First-principles data

Crystal & Space group & Functional & Result \\
\hline
Sc$_2$HfS$_4$ & Cmmm & r²SCAN & reflectance at a wavelength of 450 nm 19 %; reflectance at a wavelength of 550 nm 7 %; reflectance at a wavelength of 633 nm 18 %; reflectance at a wavelength of 650 nm 24 % \\
Mn$_3$V$_2$Si$_3$O$_{12}$ & P$\bar{1}$ & r²SCAN+U & energy above hull (E$_{hull}$) 14 meV/atom; ρ$_{calc}$ 4.34 g cm⁻³ \\
LaNiSb3 & Pbcm & r²SCAN & ⟨V$_{Bader}$⟩(La) 23.0 Å3; ⟨V$_{Bader}$⟩(Ni) 13.9 Å3; ⟨V$_{Bader}$⟩(Sb) 29.4 Å3 \\
Cr$_2$FeIrN & Pmm2 & r²SCAN & electronic density of states N(E$_F$) with SO coupling 0.59 per eV per atom; E$_{coh}$ with spin-orbit coupling 4.82 eV atom⁻¹ \\
Pd12Zn3In & P4/mmm & r²SCAN & free-carrier plasma energy without interband screening 4.98 eV; minimum unscreened plasma energy over polarizations 4.58 eV; plasmonic quality factor −ε$_1$/ε$_2$ at 633 nm 0.40; solar absorptivity of the opaque material 32 %; luminous transmittance T$_{lum}$ for a 10 nm thin film 24 %; width of the energy range where the principal components of Re ε differ in sign 0.00 eV \\
NaLiCa$_2$Cl$_6$ & R3 & HSE & calculated min. direct gap 7.16 eV; calculated band-gap energy (incl. SOC) 7.14 eV \\
Li$_2$CoI$_4$ & I$\bar{4}$2m & r²SCAN+U+rVV10 & nearest-neighbour Co–I distance 2.62 Å; nearest-neighbour Li–I distance 2.74 Å \\
Rh$_4$Sb$_3$As & Pm & r²SCAN & average volume per atom 17.9 Å³ per atom \\
ScMg$_3$Cu$_4$ & P4/mmm & r²SCAN & resistivity–mean free path product along the worst axis 10.4 ×10⁻¹⁶ Ω m² \\
MnMoTeO6 & P21212 & r²SCAN+U+rVV10 & largest sphere-integrated spin magnetisation 4.20 Bohr magnetons; average spin splitting in the highest 1 eV of occupied states 0.028 eV; average spin splitting within 1 eV above the conduction band minimum 0.012 eV; E(best non-AM order) − E(best AM order) 0.0 meV per magnetic atom \\
Ca4Ni3Cu & Pmm2 & r²SCAN & resistivity–mean free path product along the worst axis 29.1 ×10⁻¹⁶ Ω m² \\
Sr$_4$ZrN$_4$ & P$\bar{1}$ & r²SCAN shifted to the HSE06 gap & calculated excess of the optical onset over the energy gap 0.73 eV; absorption threshold for vertical transitions at α = 10 μm⁻¹ 3.01 eV; α at 589 nm (direct transitions only) 0.15 per μm; ideal solar cell efficiency η (thickness L = 0.5 μm, direct absorption) 11.3 % \\